Calculated properties

Compound, Space group, Case, Functional, Result
MoO₄₈P₁₆Sn₃Zn₄, P1, -, hybrid DFT (HSE06), theoretical minimum direct energy gap 3.45 eV
CuSnZr, Pnma, (101) surface plane, RPBE, H adsorption energy (RPBE) -0.763 eV; CO adsorption energy (RPBE) -1.90 eV; DFT-RPBE adsorption energy of atomic hydrogen minus that of CO 1.14 eV